Co2Ti2Dy in I4/mmm, No. 139, +1.5% axial strain along [100] at fixed cross-section
functional: PBEsol+U+SOC
remark: doubtful: the run may have ended in a false, metastable or unconverged electronic or spin state
largest orbital moment on one atom, in size: 2.183 μB